First-principles data

1. ordered BiSbS1.5Te1.5 (P2/m): rev-vdW-DF2 volume per atom 29.7 Å^3/atom